First-principles data

Compound, Space group, Case, Method, Remark, Result
N on O's site in amorphous InGaZnO4 of low density (5.53 g/cm³), -, "at an O site originally bonded to Ga at 1.83 Å, Zn at 1.98 Å, In at 2.16 Å, Zn at 2.49 Å, Fermi level at the conduction band minimum, against ½N2 and ½O2", hybrid DFT (HSE06), "a learned potential made the glass; not checked against measurements, and a related check on crystals missed; one site in one model", formation energy (charge +1) 6.03 eV; formation energy (charge -1) 3.82 eV
"Hf/C co-substituted wurtzite Al0.75Sc0.25N (4.17% of cation sites Hf, 4.17% of anion sites C)", -, "stress-free, one quasi-random Al34Sc12Hf2C2N46 cell, single domain", hybrid DFT (HSE06), not checked against measurements, elastic constant C11 325 GPa; elastic constant C12 152 GPa; elastic constant C13 130 GPa; elastic constant C33 223 GPa; elastic constant C44 109 GPa
H-passivated Si(111) surface with one H per top-layer Si, -, "ordered monolayer of the alkyne C8H6 (Si-H* + R-C≡CH → Si-CH=CHR*, R = phenyl), 5.21 molecules per nm², 2 per cell", optB88-vdW on rev-vdW-DF2 geometries, not checked against measurements, "reaction energy per molecule (from the uncoated surface and the gas, negative if favourable) -2.44 eV"
gaseous TaF3Cl⁺, -, "singlet, cation of: chlorotrifluorotantalum", ωB97X-D3(BJ), -, Hirshfeld charge on the Ta atom 1.22 e; Hirshfeld charge on each F atom -0.10 e; Hirshfeld charge on the Cl atom 0.09 e
SiHN(CH3)2 on the Mo/Si-terminated (110) surface of tetragonal MoSi2, -, -, rev-vdW-DF2, -, net Bader charge on the adsorbate -0.19 e; work function change on adsorption (one adsorbate per 1.25 nm²) -0.45 eV; highest harmonic wavenumber of the adsorbate 2986 cm-1
molybdenum (Mo), No. 229, "atomic Cl_ads on the (110) face, unreconstructed, with the step along [1-11], on the vicinal (5 4 -1) surface with terraces 11.5 Å wide, one Cl per 8.1 Å of step, with Cl at the step, bonded to 2 Mo of the step's edge", DFT-PBEsol, -, height above the unrelaxed step edge 1.66 Å; offset from the unrelaxed step edge towards the lower terrace 0.84 Å; shortest Cl-Mo distance 2.42 Å
interstitial H atom near the interface of Al2O3 with GaN(0001), -, "5.1 Å into the GaN from interface 2, the N face, (000-1), of GaN against Al2O3, bonded to 1 N at charge +1, bonded to 3 Ga at charge -1", TASK, one site in one model; shallow levels aren't counted, stable charge with the Fermi level at the VBM of GaN 1 e; stable charge with the Fermi level at the CBM of GaN -1 e
α-aluminum oxide, No. 167, "point defect Ir_i, net spin 0 μB at charge -1 and 1 μB at charge -2", HISS, the same atoms are lower as another defect, mass-weighted displacement ΔQ between the charge states (-1/-2) 9.17 amu^½ Å; largest displacement of an atom between the charge states (-1/-2) 1.23 Å
wurtzite BeO, P63mc, Sb on Be's site, DFT (r2SCAN), -, "unpaired electrons (charge -3) 0.0; unpaired electrons (charge -4) 1; unpaired electrons (charge -5) 0.0; local moment on the Sb atom (charge +2, in its PAW sphere) 0.21 μB; local moment on the Sb atom (charge 0, in its PAW sphere) 0.33 μB; local moment on the Sb atom (charge -2, in its PAW sphere) 0.29 μB"
"P42/nmc Hf0.5Zr0.5O2 containing 3.12 cation% Mg, compensating O vacancies on 1.56% and further uncompensated O vacancies on 3.12% of the O sites", -, "stress-free, one quasi-random Zr16Hf15MgO61 cell", r2SCAN+rVV10, "the tetragonal cell is distorted, and is tetragonal only on average", effective coordination number of Mg 5.2; mean bond length of Mg 2.118 Å; effective coordination number of Hf 6.5; mean bond length of Hf 2.129 Å; effective coordination number of Zr 6.4; mean bond length of Zr 2.150 Å
peroxide defect (q = +2) formed by hole self-trapping in amorphous In-Ga oxide with In:Ga = 1:2, -, "on atoms within a few Å of an O site at the top of the valence band, originally bonded to Ga at 1.84 Å, Ga at 1.87 Å, Ga at 1.89 Å", DD-PBE0, "a learned potential made the glass; not checked against measurements, and a related check on crystals missed; a single hole may be bound too weakly; one site in one model", effective correlation energy U -1.07 eV
beta-silicon nitride, -, "O_i-O_i pair, charge -1, spin 1/2, about C1 symmetry, nucleus: Si with 4 N at 1.72 to 1.75 Å, 2.65 Å from the atom with the most spin", hybrid DFT (HSE06), the isotropic part lacks core polarization, principal ²⁹Si hyperfine value (smallest in size) -49.3 MHz; principal ²⁹Si hyperfine value (middle in size) -50.0 MHz; principal ²⁹Si hyperfine value (largest in size) -64.0 MHz
CH2NCHC adsorbed on Co/Si-terminated CoSi(100), -, -, RPBE//rev-vdW-DF2, the same calculation in rev-vdW-DF2 missed its lab check, "formation energy (against CH4(g), NH3(g) and H2(g)) 5.53 eV"
amorphous In-Ga-Zn oxide (In:Ga:Zn = 10:1:1), -, "O atom (bonded to 3 In and 1 Ga; 3.48 Å from the defect) at interstitial H (charge -1; as H on metal; nearest metals In at 1.8 Å, In at 2.7 Å, In at 2.7 Å, In at 3.1 Å and In at 3.1 Å)", LAK on r2SCAN geometries, such values missed their lab check; a learned potential made the glass; usually not the lowest form at this charge, quadrupole coupling C_Q of ¹⁷O 1.11 MHz
wurtzite zinc(II) oxide, -, "Sn_Zn-Vac_Zn pair, charge +1, spin 1/2, about C1 symmetry, nucleus: Zn with 4 O at 1.93 to 2.00 Å, 2.0 Å from the atom with the most spin", hybrid DFT (HSE06), the isotropic part lacks core polarization, isotropic ⁶⁷Zn hyperfine coupling a -18.9 MHz; axial ⁶⁷Zn hyperfine coupling b (A∥ = a + 2b) -1.75 MHz
"methylated amorphous SiO2 (a model of SiOCH), with 2.8 Si-CH3 and 1.4 OH per nm²", -, "reaction O-H* + Si(OH)(OtBu)3 → O-Si(OtBu)3* + H2O (Si(OH)(OtBu)3 = tris(tert-butoxy)(hydroxy)silane), 1.45 nm² cell, gas at 10 Pa", transition-state theory on rev-vdW-DF2//r2SCAN+rVV10, this method missed its lab check on sticking probabilities; one patch of a glass that a learned potential made; the slab may have a lower form; with estimated vibrations, log10 of the rate constant of the reaction from the adsorbed state in s⁻¹ (250 °C) -3.3
amorphous InGaZnO_x (In/Ga/Zn molar ratio 1/4/1), -, "O atom (bonded to 3 Ga and 1 Zn; 3.10 Å from the defect) at interstitial H (charge -1; as H on metal; nearest metals Zn at 1.6 Å, Ga at 1.8 Å, Ga at 2.7 Å, Ga at 3.4 Å and Ga at 3.4 Å)", DFT (r2SCAN), "such values missed their lab check; a learned potential made the glass; usually not the lowest form at this charge; the sign means little, as η is near 1", quadrupole coupling C_Q of ¹⁷O -2.39 MHz; field-gradient asymmetry η 0.93
bare Cu(111), -, "reaction RuCp2 → C10H9Ru* + H* (by C-H scission; RuCp2 = bis(cyclopentadienyl)ruthenium) at a full inhibitor layer of butanethiol (bound by BuSH → C4H9S* + ½ H2; 6.1 per nm²), less one molecule per cell,, 1.48 nm² cell, gas at 10 Pa", transition-state theory on optB88-vdW//r2SCAN+rVV10, not checked against measurements; assumes that the H is carried off; with estimated vibrations, "log10 of the net rate per site in s⁻¹, ignoring competing reactions (150 °C) -22.8; log10 of the net rate per site in s⁻¹, ignoring competing reactions (250 °C) -18.4; log10 of the net rate per site in s⁻¹, ignoring competing reactions (350 °C) -15.3"
Al in place of an interfacial Sc atom in the Al3Sc(111)/Ti(0001) coincidence cell, -, "most stable site, one antisite atom per 0.87 nm², matched at 1:4 surface cells, rotated by 0°, Ti strained by -1.6% and -1.6%", DFT (r2SCAN), "an idealized interface, with no sites tried inside the Ti", shortest Al-Ti distance from the antisite atom 2.81 Å; shortest Al-Al distance from the antisite atom 2.85 Å; Hirshfeld magnetic moment of the Al antisite atom 0.00 μB; Voronoi volume of the Al antisite atom 16.3 Å³
"Hf-doped InGaZnO4 (R3m, 25% of Zn sites substituted, 3.1×10²¹ cm⁻³)", -, "crystal with Ga and Zn in separate layers, periodic array of neutral dopants, at the undoped r2SCAN lattice, no spin-orbit coupling", TASK on r2SCAN geometries, not checked against measurements, shift of the conduction band edge on doping (aligned at the host's cores) -0.329 eV; spectral weight kept by the conduction band edge 98 %; share of the conduction band edge on Hf 2.0 %
acac* → CH3C(O)CC(CH3)O* + H* on the Ir(111) surface, -, acac: acetylacetonate, harmonic transition-state theory on r2SCAN+rVV10//rev-vdW-DF2, the same calculation in rev-vdW-DF2 missed its lab check on barriers, "log10 of the forward rate constant in s⁻¹ (200 °C) 9.2; log10 of the forward rate constant in s⁻¹ (300 °C) 10.0; log10 of the forward rate constant in s⁻¹ (400 °C) 10.5; log10 of the backward rate constant in s⁻¹ (300 °C, per site at unit coverages) 4.0"
TiF4* + H* → TiF3* + HF* on Si-terminated C54-TiSi2(111), -, -, r2SCAN+rVV10//rev-vdW-DF2, "the same calculation in rev-vdW-DF2 missed its lab check; the saddle is only one stage's, and another may be higher; DFT didn't follow the whole path", activation barrier from the separately adsorbed reactants 1.48 eV
clean MgO(100) surface with an adsorbed In_6 cluster, -, unreacted with the surface, r2SCAN+rVV10, this method missed its lab check, energy of the heaped or upright form less the flat-lying form 0.50 eV
Ta on W's site in free-standing monolayer WSSe (Janus 2H), -, -, r2SCAN+rVV10, such values missed their lab check, transition level above valence band (0/-1) 0.51 eV; transition level below conduction band (0/-1) 1.34 eV; transition level relative to the vacuum level (0/-1) -5.15 eV
"niobium-doped monoclinic Hf0.5Zr0.5O2, S.G. P21/c, cation-site fractions 12.5% Nb and 3.12% compensating vacancies", -, "stress-free, one quasi-random Zr14Hf13Nb4O64 cell", DFT-PBEsol, -, mean static permittivity (at fixed strain) 20.6; lowest principal static permittivity (at fixed strain) 17.0; middle principal static permittivity (at fixed strain) 21.6; highest principal static permittivity (at fixed strain) 23.3
single gas-phase pair of neutral Nb and I atoms, -, "lowest electronic state found, relative to the separate atoms", scalar-relativistic CCSD(T), not checked against measurements, interaction energy (2.4 Å apart) -3.007 eV
bare Pnma-NiSi(010) (shortest cell edge along b), -, "C atom (bonded to H, N and 2 C; one of 2 alike) of intact adsorbed SiH3(NiPr2), coverage 0.89 per nm²", PBEsol ΔSCF on r2SCAN+rVV10 geometries, "its lab check passed, but had no case like this; the thin slab distorts; the surface is metastable, as it has a lower form", "core-level C 1s binding energy (from the Fermi level, calibrated to one measured line) 286.23 eV"
Al-doped polar orthorhombic HfO2 (Pca2₁) with Al on 6.25% of cation sites and charge-compensating vacancies on 1.56% of O sites, -, "clamped to the polar phase's (001) plane at +1% biaxial strain, in its own lowest orientation, one quasi-random Hf30Al2O63 cell", r2SCAN+rVV10, not checked against measurements, energy relative to the polar Pca21 film -5.2 meV per formula unit
pre-reactive complex for the oxidative addition reaction Ni(PF3)3 + HI → NiHI(PF3)3 in the gas phase, -, singlet, ωB97X-V, -, I-H distance (bond that the reaction breaks) 1.61 Å; I-H Mayer bond order (bond that the reaction breaks) 0.95; Ni-I distance (bond that the reaction forms) 2.61 Å; Ni-I Mayer bond order (bond that the reaction forms) 0.47; Ni-H distance (bond that the reaction forms) 3.32 Å; Ni-H Mayer bond order (bond that the reaction forms) 0.00
amorphous InGaZnO_x (In/Ga/Zn molar ratio 2/1/2), -, "In atom (with a share of the trapped electrons; neighbours O at 2.15, 2.18, 2.19, 2.24 and 2.41 Å; nearest metal Ga at 2.73 Å; 1.94 Å from the defect) at an O vacancy (charge 0; the missing O was bonded to 1 In and 2 Ga; nearest metals Ga at 1.2 Å, In at 1.9 Å, Ga at 2.1 Å, Ga at 3.3 Å and Zn at 3.4 Å)", LAK on r2SCAN geometries, "such values missed their lab check, which had only other elements; a learned potential made the glass; it may ionize in a larger cell; the sign means little, as η is near 1", quadrupole coupling C_Q of ¹¹⁵In -146 MHz; field-gradient asymmetry η 0.97
"interstitial metal atom, Ba, in organosilicate low-k dielectric (SiCOH) with [CH3]/[Si] = 2/3", -, "charge +2, Fermi level at mid-gap, mean over cells' lowest sites", PBEsol on r2SCAN geometries, not checked against measurements; the glass is a bond-switching model, solution energy (against bulk Ba) -1.59 eV; solution energy (against a free Ba atom) -3.71 eV
5-layer stack of WSe2 in AbA BaB AcA CaC AcA stacking, -, "sites lettered from the bottom, anions in capitals", rev-vdW-DF2, not checked against measurements, spacing between the facing atomic planes of layers 1 and 2 (from the bottom) 3.178 Å; spacing between the facing atomic planes of layers 2 and 3 (from the bottom) 3.187 Å; spacing between the facing atomic planes of layers 3 and 4 (from the bottom) 3.178 Å; spacing between the facing atomic planes of layers 4 and 5 (from the bottom) 3.178 Å